Formula  System  Theory  Remark  Initial-state zinc 1s core-electron binding energy minus its mean value in the film without defects [eV]  Defect-induced initial-state shift in the Zn 1s binding energy of the same atom [eV]
amorphous form of InGaZnO4  Zn atom (bonded to 4 O; 2.30 Å from the defect) at an O vacancy holding one H (charge -1; as H on metal; the missing O was bonded to 2 Ga and 1 Zn; nearest metals In at 2.0 Å, In at 2.1 Å, In at 2.4 Å, Ga at 2.8 Å and Ga at 3.5 Å)  r²SCAN  not checked against measurements; a learned potential made the glass; it may ionize in a larger cell; metals trap two of the electrons, and in HSE06 such forms are almost never as stable as charge +1; without the cell's charged background, about 0.2 eV higher per unit of positive charge; with the core hole its sign may differ  0.21  -0.30